{"compound": "enargite Cu₃AsS₄", "system": "point defect Sb_S (site 2 of 3), substitution level 1/16", "method": "DFT (PBEsol)", "substitution energy [eV]": 1.53}